Computed values

We ran r2SCAN+rVV10 on a surface W atom (bonded to 10 W, and to Sn of the adsorbate; level with the adsorbate-free surface's top heavy atom) beside reacted Sn(NMe2)4 (split into C4H12N2Sn (on W) and 2 × C2H6N (on W)) on clean W(110) surface (coverage 0.88 per nm²) (remark: other products may be lower) and found that its shortest bond length W-W is 2.69 Å, its longest bond length W-W is 3.28 Å and its bond length W-Sn (to the adsorbate) is 2.67 Å.